Simulation summary

Q: What does r²SCAN give for Rb2CaZn2S4 (C2/m)?
A: The V/N is 25.1 Å^3/atom.